Computed values

an extra Pt atom in hydrogenated amorphous silicon nitride (SiN:H) with 20% H, mean over cells' lowest sites
functional: r²SCAN+rVV10 on r²SCAN geometries
remark: not checked against measurements; the glass is a bond-switching model; charge or spin leaves the guest in some cells
(0/2+) CTL above the VBM: 0.46 eV
(-/0) CTL above the VBM: 3.05 eV

rock-salt PbS, Bi_Pb
functional: DD-RSH-CAM + a hydrogenic model with r²SCAN's band mass
remark: spin-orbit coupling matters here, and is left out; this method missed its lab check
(0/+) CTL above the VBM: 0.59 eV
(0/+) CTL below the CBM: 0.00 eV

YAG (Y₃Al₅O₁₂) (Ia3̄d), N_O
functional: r²SCAN with HSE06 band edges
remark: the host's gap may be too narrow; this method missed its lab check
(+/3+) CTL above the VBM: 1.47 eV
(+/3+) CTL below the CBM: 4.79 eV

4H-SiC (P63mc), N on C's site next to O on C's site, on the hexagonal site of C and the quasi-cubic site of C, net spin 1 μB at charge 0 and 0 μB at charge -1, in a metastable form at charge -1
functional: HISS
remark: one charge is never the lowest (negative U); this method missed its lab check
(-/0) CTL above the VBM: 3.50 eV
(-/0) CTL below the CBM: 0.18 eV

cubic ordered Mg₀.₇₅Cd₀.₂₅Te (P4̄3m), F_Te, alloy with ordered site occupancies
functional: HSE
remark: spin-orbit coupling matters here, and is left out; the host's gap may be too narrow; this method missed its lab check
(-/+) CTL above the VBM: 1.93 eV
(-/+) CTL below the CBM: 0.82 eV

orthorhombic Si₂CN₄ (Aea2), Ru_C
functional: r²SCAN with HSE06 band edges
remark: less sure for a partly filled d or f shell; the host's gap may be too narrow
(0/+) CTL above the VBM: 2.09 eV
(0/+) CTL below the CBM: 3.68 eV
(-/0) CTL above the VBM: 2.71 eV
(-/0) CTL below the CBM: 3.06 eV

tetragonal ordered Ge₀.₂₅Si₀.₇₅ (P4̄m2), Mg_Si, ordered alloy, Wyckoff 2g, site coordination 2 Si + 2 Ge, d_avg = 2.38 Å
functional: DD-RSH-CAM
remark: a charge may not be stable; this method missed its lab check
(2-/-) CTL above the VBM: 0.68 eV
(2-/-) CTL below the CBM: 0.19 eV

cubic ordered In₀.₂₅Al₀.₇₅P (P4̄3m), I_P, alloy with ordered site occupancies
functional: r²SCAN with HSE06 band edges
remark: the host's gap may be too narrow
(0/2+) CTL above the VBM: 1.98 eV
(0/2+) CTL below the CBM: 0.42 eV

ceria (CeO2) (Fm-3m), interstitial Pt
functional: HSE
remark: a lower state may be missing; spin-orbit coupling matters here, and is left out; less sure for a partly filled d or f shell; r2SCAN misplaces the host's 4f levels; an unsure finite-size correction; the host's gap may be too narrow; this method missed its lab check
(4+/6+) CTL above the VBM: 0.31 eV
(4+/6+) CTL below the CBM: 3.32 eV

GaN, Mg_Ga–Ca_Ga pair, minimum-energy configuration at every charge state
functional: r²SCAN
remark: the pair may not be bound; not checked against measurements
(2-/-) CTL above the VBM: 0.86 eV
pressure dependence of the (-1/-2) level above EV, d(ET − EV)/dP: 5 meV/GPa
∂(E_CBM − ε(-1/-2))/∂P: 31 meV/GPa

2H-MoTe₂ (P6₃/mmc), F_Te
functional: G0W0@r²SCAN + r²SCAN+rVV10 relaxation energies
remark: not converged with the cell's size; not checked against measurements
(0/+) CTL above the VBM: 0.69 eV

cubic ordered Ga₀.₇₅Al₀.₂₅P (P4̄3m), Re_Ga, alloy with ordered site occupancies
functional: HSE
remark: spin-orbit coupling matters here, and is left out; less sure for a partly filled d or f shell
(0/+) CTL above the VBM: 0.59 eV
(0/+) CTL below the CBM: 1.70 eV
(-/0) CTL above the VBM: 1.88 eV
(-/0) CTL below the CBM: 0.41 eV

extra Ni atom on the surface of free-standing puckered monolayer SnSe
functional: dielectric-dependent range-separated hybrid r²SCAN
remark: the same atoms are lower as another defect; an unsure charge correction; such values missed their lab check
(+/2+) CTL above the VBM: 0.35 eV
(+/2+) CTL below the CBM: 1.84 eV
ε(+2/+1) − E_vac: -4.73 eV

cubic BP, Pt_B
functional: r²SCAN with HSE06 band edges
remark: spin-orbit coupling matters here, and is left out; less sure for a partly filled d or f shell
(0/+) CTL above the VBM: 0.88 eV
(0/+) CTL below the CBM: 1.08 eV
(-/0) CTL above the VBM: 1.69 eV
(-/0) CTL below the CBM: 0.27 eV

2H-MoSe₂, Crᵢ
functional: r²SCAN+rVV10 with HSE06 band edges
remark: a lower state may be missing; less sure for a partly filled d or f shell; a charge may not be stable
(+/2+) CTL above the VBM: 0.17 eV
(+/2+) CTL below the CBM: 1.22 eV

rock-salt PbSe (Fm-3m), Al on Pb's site
functional: DD-RSH-CAM + a hydrogenic model with r²SCAN's band mass
remark: spin-orbit coupling matters here, and is left out; this method missed its lab check
(0/+) CTL above the VBM: 0.54 eV
(0/+) CTL below the CBM: 0.00 eV

tetragonal BaTiO₃, Mnᵢ
functional: r²SCAN with HSE06 band edges
remark: the perfect host is probably unstable at 0 K; a lower state may be missing; less sure for a partly filled d or f shell; the host's gap is unsure
(2+/3+) CTL above the VBM: 2.76 eV
(2+/3+) CTL below the CBM: 0.54 eV

quartz (SiO₂) (P3₂21), F_O–C_O pair, net magnetization 0 μB (q = +3), 1 μB (q = +2)
functional: DD-r²SCAN
remark: one charge is never the lowest (negative U); the pair isn't bound at some charges; an unsure charge correction
(2+/3+) CTL above the VBM: 2.68 eV
(2+/3+) CTL below the CBM: 7.91 eV

monoclinic Ga₂O₃, Zn_Ga–Cl_O pair, minimum-energy configuration at every charge state
functional: HSEsol
remark: not checked against measurements
(0/+) CTL above the VBM: 0.49 eV
pressure dependence of the (+1/0) level above EV, d(ET − EV)/dP: -14 meV/GPa
∂(E_CBM − ε(+1/0))/∂P: 58 meV/GPa

Zr substituting for B in free-standing single-layer h-BN
functional: r²SCAN+rVV10 + spin-orbit coupling
remark: such values missed their lab check
(0/+) CTL above the VBM: 1.55 eV
ε(+1/0) − E_vac: -4.49 eV

triclinic ordered GeSe₀.₂₅S₀.₇₅ (P1̄), Cᵢ, alloy with ordered site occupancies
functional: r²SCAN+rVV10 with HSE06 band edges
remark: a lower state may be missing; a charge may not be stable
(+/2+) CTL above the VBM: 0.24 eV
(+/2+) CTL below the CBM: 1.38 eV
(0/+) CTL above the VBM: 0.44 eV
(0/+) CTL below the CBM: 1.17 eV
(-/0) CTL above the VBM: 0.47 eV
(-/0) CTL below the CBM: 1.15 eV

α-As2Te3 (C2/m), interstitial Pt
functional: G0W0@r²SCAN + r²SCAN+rVV10 relaxation energies
remark: a lower state may be missing; spin-orbit coupling matters here, and is left out; less sure for a partly filled d or f shell; a charge may not be stable; not converged with the cell's size; not checked against measurements
(3+/4+) CTL above the VBM: -0.05 eV
(2+/3+) CTL above the VBM: 0.09 eV

wurtzite BeO (P63mc), F on O's site next to Li on Be's site, in its lowest form at each charge
functional: DD-r²SCAN
remark: the pair may not be bound; not checked against measurements
(2-/0) CTL above the VBM: 10.00 eV
pressure dependence of the (0/-2) level above EV, d(ET − EV)/dP: 30 meV/GPa
∂(E_CBM − ε(0/-2))/∂P: 21 meV/GPa

cubic Sc₂O₃ (Ia3̄), C_O
functional: r²SCAN with HSE06 band edges
remark: an unsure finite-size correction; the host's gap may be too narrow
(4+/6+) CTL above the VBM: 1.40 eV
(4+/6+) CTL below the CBM: 4.29 eV